Computed values

compound, space group, method, result
Bi2Ge3Se6, "R-3m, rhombohedral", vdW-DF-cx, density 6.76 g/cm³; energy above competing phases 8 meV/atom
V3Co20B6, "Fm-3m, cubic", r²SCAN, density 8.30 g/cm³; energy above competing phases 66 meV/atom; cohesive energy 5.21 eV/atom; states at Fermi level 0.79 per eV per atom